Computed values

Calculations on the Sb_{Si}-Te_{Si} associate in Si (charge 0, spin 1/2, about C3v symmetry, nucleus: Si with 4 Si at 2.34 to 2.36 Å, 5.75 Å from the atom with the most spin, mean of 3 alike) with HSE06 (remark: the cell is far too small for this state) yield a net spin on the atom (in its Voronoi cell) of 0.005 electrons, a net s spin on the atom (in its PAW sphere) of 0.002 electrons and a net p spin on the atom (in its PAW sphere) of 0.001 electrons. Calculations on the reaction SiH3N(CH3)2* → N(CH3)2* + SiH3* on Ni/Si-terminated NiSi(111) precovered with 3.5 N(CH3)2 per nm² (slab area 1.16 × 10⁻¹⁴ cm² per cell) with optB88-vdW//rev-vdW-DF2 (remark: the same calculation in rev-vdW-DF2 missed its lab check on clean surfaces' barriers; the barrier may be far too high, as the path may not begin at the reactant's lowest pose; the layer rearranges into a higher form than its reference, and a lower one may exist; getting through the layer probably has a higher barrier) yield an energy of the transition state relative to the gas-phase reactant of 0.47 eV. With collision theory for hard spheres 5 Å across, we obtain for the oxidative addition IrCl(CO)2(g) + HI(g) → IrHClI(CO)2(g) (remark: not checked against measurements; no saddle was found, and the real rate may be far lower; may be far slower at low pressure) a log10 of an upper bound on the rate constant in cm³ molecule⁻¹ s⁻¹ (100 °C, high-pressure limit) of -9.6, a log10 of an upper bound on the rate constant in cm³ molecule⁻¹ s⁻¹ (200 °C, high-pressure limit) of -9.6, a log10 of an upper bound on the rate constant in cm³ molecule⁻¹ s⁻¹ (300 °C, high-pressure limit) of -9.5 and a log10 of an upper bound on the rate constant in cm³ molecule⁻¹ s⁻¹ (400 °C, high-pressure limit) of -9.5. With harmonic transition-state theory on rev-vdW-DF2, we obtain for chd* → cyclo[CH2CHCHCHCHCH]* + H* on Mo(110) with 10.7 CO nm⁻² preadsorbed (1.12 nm² cell, chd: 1,3-cyclohexadiene) (remark: this method missed its lab check on clean surfaces' barriers; any barrier to entering the layer is left out; may be too fast, as any rise to the separated fragments isn't counted) a log10 of the reaction probability per collision from the gas (300 °C, if the layer doesn't block it) of -4.9. With HSE06, we obtain for the Ni_{Ti} defect in anatase TiO2 (total magnetic moment 1 μB for q = -1 and 2 μB for q = -2) (remark: a lower electronic state was found; such energies were too low in their lab check) a vertical emission energy if radiative (electron capture at charge -1) of 0.89 eV and a vertical photoionization energy (electron release from charge -2) of 3.36 eV. Calculations on a surface N atom (bonded to 2 Si, and to Si of the adsorbate; 0.2 Å below the adsorbate-free surface's top heavy atom) beside reacted SiH2(NEt2)2 (split into C8H21N2Si (on N and Si) and H (on Si)) on clean β-Si3N4(0001) surface (adsorbate coverage of 0.67 per nm²) with PBEsol ΔSCF on r²SCAN+rVV10 geometries (remark: its lab check passed, but had no case like this; the surface is metastable, as it has a lower form; other products may be lower) yield a core-level N 1s binding energy (from the vacuum level of the adsorbate-free surface, calibrated to one measured line) of 403.47 eV and a core-level N 1s binding-energy shift (relative to the substrate's own line) of 0.66 eV. With HSE06 (partly with r²SCAN force constants) + T-matrix and Boltzmann transport, we obtain for the Mn_{Ga} defect in monoclinic Ga2O3 (Ga(oct) site, charge state 0, spin S = 4/2, [defect] = 1 × 10²⁰ cm⁻³, directional average) (remark: the same calculation in r2SCAN missed its lab check; leaves out scattering by the defect's spin or reorientation) a lattice thermal conductivity at 300 K (with only the defect's mass change) of 16.2 W/(m K) and a lattice thermal conductivity at 300 K (with only the defect's force-constant change) of 15.6 W/(m K). With optB88-vdW//rev-vdW-DF2, we obtain for the dissociation of adsorbed O2 into 2 O adatoms on Ir(211) with CH2CHCH2 preadsorbed at 1.8 nm⁻² (slab area 1.09 × 10⁻¹⁴ cm² per cell) (remark: the same calculation in rev-vdW-DF2 missed its lab check on clean surfaces' barriers; any barrier to entering the layer is left out; no saddle was found on the path) an energy of the proposed path's top relative to the gas-phase reactant of -2.63 eV. Calculations on Ti diffusing by the vacancy mechanism in Nb2N [P-31m] (substitutional on the Nb site, paired with V_Nb) with r2SCAN (remark: not checked against measurements; activation energies built on it missed their lab check) yield a migration barrier (within the (001) plane) of 3.12 eV, a upper bound on the migration barrier (in all three dimensions) of 3.61 eV and a top of the highest hop in which the guest moves (above the lowest guest-vacancy pair) of 2.76 eV. With HSE06, we obtain for H_i in the interfacial region of Si3N4 on Si(111) (bonded to 1 Si (charge +1) or 1 Si (charge -1), 2.4 Å into Si from interface 1) (remark: one site in one model; this method missed its lab check) an isotropic Si-29 hyperfine coupling of the atom with the most spin (charge state 0) of -173.0 MHz. Calculations on the first transition state in the aqueous cleavage of the Si-N bond of Si(CH2SiH3)(OH)2-NHSiH3 (a cluster model of SiCN) by H2F3⁻ (3 further explicit waters, etchant at 1 mol/L, associative path; at this point: Si-F forms) with ωB97M-V/SMD//B3LYP-D4 yield a Si-N Wiberg bond order (bond to the leaving group) of 0.52, an intrinsic atomic orbital charge on the central Si of 1.76 e, an intrinsic atomic orbital charge on the leaving N of -0.97 e and a Si-F Wiberg bond order (forming bond) of 0.17. Calculations on the reaction O-H* + TiCl4 → O-TiCl3* + HCl (first ligand exchange) on hydroxylated monoclinic HfO2(001), with 7.6 bridging OH per nm² (1.06 nm² cell) with rev-vdW-DF2//r²SCAN+rVV10 (remark: not checked against measurements) yield an adsorption energy before reaction (negative if bound) of -1.81 eV, a reaction energy (from the separated reactants to the separated products) of -0.99 eV, a reaction energy (from the separated reactants to the separated products, at the best site found) of -1.34 eV, a reaction energy (from the separated reactants to the adsorbed products, before desorption) of -1.52 eV and a desorption energy of the gaseous product of 0.53 eV. With PBE0-D3(BJ) on r²SCAN+rVV10 geometries, we obtain for the reaction Si-O + NH3 → Si-NH2 + H-O of one molecule with one Si-O bond in a-Y2Si2O7 (local environment of one typical 1.64 Å bond: 4 O around the attacked Si, 1 Si and 2 Y around the leaving O, whose remaining bonds make 121° and 128° with that bond) (remark: a learned potential made the glass; the highest of 4 saddles; the H passes by way of another atom; a higher saddle may lie on the way) a calculated gap of the cell at Γ (at the transition state) of 6.56 eV. Calculations on interstitial O atom in the vicinity of the a-Al2O3/a-In3GaZn2O8 interface (2.4 Å deep in amorphous In3GaZn2O8 measured from interface 1, +2 state with 2 Ga and 1 O neighbours, -2 state with 2 Ga and 1 Zn neighbours) with r2SCAN (remark: one site in one model; one charge is only metastable; the glass itself may hold the carrier; the defect moves or rebonds away from this site; not converged with the cell's size; the same calculation in HSE06 missed its lab check) yield a transition level above valence band of amorphous In3GaZn2O8 (+2/+1) of -0.36 eV. With RPBE//r²SCAN+rVV10, we obtain for the reaction CH3(g) + H* → CH4(g) (abstraction by a radical) at a surface In atom on InN (0001) face covered with adsorbed hydrogen (θ_H = 0.75 ML, cell area 1.30 nm²) (remark: r2SCAN+rVV10 missed its lab check on barriers; its electronic state is in doubt; no saddle was found) an overall barrier (largest rise from any state to a later one, desorption included) of 0.00 eV. With RPBE on r²SCAN geometries, we obtain for Be migration by the interstitial mechanism in HfB2 [P6/mmm] (remark: not checked against measurements; may not be converged with the cell's size) a solution energy at the highest saddle (against bulk Be) of 7.66 eV. Calculations on an O atom (bonded to 1 Ga at 2.00 Å and 3 Hf at 2.10 to 2.31 Å; 2.4 Å from the defect's centre; 1.5 Å into the amorphous HfO2 from the interface) at an O vacancy (charge 0; 2.0 Å into the amorphous HfO2 from the interface) in a stack of a-HfO2 on a-InGa3Zn2O8 with r²SCAN ΔSCF on HSE06 geometries (remark: atoms' shifts narrowly missed their lab check; one small model of the interface; this charge may be bound only by the small cell) yield a core-level O 1s binding-energy shift (relative to the mean line inside the amorphous HfO2 without the defect) of 0.89 eV. Calculations on P on Mg's site in MgZn7Se8 [F-43m] (an ordered alloy) with HSE06 (remark: the host's gap may be too narrow) yield a transition level above valence band (+1/0) of 1.69 eV, a transition level below conduction band (+1/0) of 0.80 eV, a transition level above valence band (0/-1) of 2.21 eV and a transition level below conduction band (0/-1) of 0.29 eV. With HSE06, we obtain for the N_{O} defect in alpha-quartz GeO2 (spin state with total moment 1 μB for defect charge +2 and 2 μB for defect charge +1, metastable form of the defect at charge +1) (remark: it has rearranged away from the named sites; the same atoms are lower as another defect; a lower electronic state was found; such values missed their lab check) an emission width at 0 K (hole capture at charge +1) of 0.46 eV. With r2SCAN, we obtain for the Li_{Mg}-H_{i} associate in MgO (charge 0, Cs symmetry, local vibrational mode: the 2nd highest of 2, a bend or wag of H across its bond to O) an isotope shift of the harmonic wavenumber (D in place of the defect's H) of -311.1 cm-1, a harmonic H/D wavenumber ratio (D in place of the defect's H) of 1.342 and an isotope shift of the harmonic wavenumber (⁶Li in place of ⁷Li at the defect's Li) of 5.3 cm-1. Calculations on gaseous RuCp(allyl) (name: (allyl)(cyclopentadienyl)ruthenium) with G0W0@ωB97X-D3(BJ)//ωB97X-D3(BJ) (remark: not checked against measurements) yield a binding energy of occupied level 7 (counted from the highest, with levels of like energy grouped) of 10.8 eV, a binding energy of occupied level 8 (counted from the highest, with levels of like energy grouped) of 13.0 eV, a binding energy of occupied level 9 (counted from the highest, with levels of like energy grouped) of 13.2 eV, a binding energy of occupied level 10 (counted from the highest, with levels of like energy grouped) of 13.2 eV, a binding energy of occupied level 11 (counted from the highest, with levels of like energy grouped) of 14.1 eV and a binding energy of occupied level 12 (counted from the highest, with levels of like energy grouped) of 16.0 eV. Calculations on gaseous ScCl3(NMe3) (name: trichloro(trimethylamine)scandium) with binary-encounter-Bethe (BEB) theory on Hartree-Fock orbitals with an ωB97M-V threshold (remark: not checked against measurements) yield an electron-impact ionization rate coefficient (Maxwellian electrons, kT = 2 eV) of 3.2e-16 m³/s, an electron-impact ionization rate coefficient (Maxwellian electrons, kT = 3 eV) of 3.3e-15 m³/s, an electron-impact ionization rate coefficient (Maxwellian electrons, kT = 5 eV) of 2.5e-14 m³/s and an electron-impact ionization rate coefficient (Maxwellian electrons, kT = 10 eV) of 1.4e-13 m³/s. Calculations on gaseous CHBrI (name: bromoiodomethyl radical) with G0W0@ωB97X-D3(BJ)//ωB97X-D3(BJ) (remark: not checked against measurements) yield a binding energy of occupied level 7 (counted from the highest, with levels of like energy grouped) of 13.6 eV, a binding energy of occupied level 8 (counted from the highest, with levels of like energy grouped) of 13.9 eV, a binding energy of occupied level 9 (counted from the highest, with levels of like energy grouped) of 15.1 eV, a binding energy of occupied level 10 (counted from the highest, with levels of like energy grouped) of 15.4 eV, a binding energy of occupied level 11 (counted from the highest, with levels of like energy grouped) of 19.4 eV and a binding energy of occupied level 12 (counted from the highest, with levels of like energy grouped) of 20.0 eV. Calculations on the F_{C}-V_{C} associate in 4H-SiC (kk configuration on C sites, total magnetic moment 1 μ_B for q = 0 and 0 μ_B for q = -1) with HSE06 (remark: such values missed their lab check) yield a relaxation energy (charge 0, from the geometry of charge -1) of 0.63 eV and a relaxation energy (charge -1, from the geometry of charge 0) of 0.61 eV.